Compound & Case & Functional & Remark & Result \\
\hline
Si(110), with one H on each top Si atom & surface Si atom (bonded to 3 Si, and to C of the adsorbate; 0.1 Å above the adsorbate-free surface's top heavy atom) beside reacted C2H4 (turned into C2H5 (with H from the slab, on Si)), coverage 0.80 per nm² & r2SCAN+rVV10 & other products may be lower & shortest Si-Si bond distance 2.35 Å; largest bonded Si–Si distance 2.37 Å; Si(surface)-C(adsorbate) bond distance 1.90 Å \\
bare C54-TiSi2(001) & surface Si atom (bonded to 2 Si and 4 Ti, and to C of the adsorbate; 0.1 Å above the adsorbate-free surface's top heavy atom) beside intact adsorbed EtCOOH, coverage 0.64 per nm² & r2SCAN+rVV10 & the thin slab distorts; the surface is metastable, as it has a lower form; a bond of the surface opens & shortest Si-Si bond distance 2.50 Å; largest bonded Si–Si distance 2.56 Å; Si-Ti bond length (min) 2.62 Å; largest bonded Si–Ti distance 2.89 Å; Si(surface)-C(adsorbate) bond distance 1.99 Å \\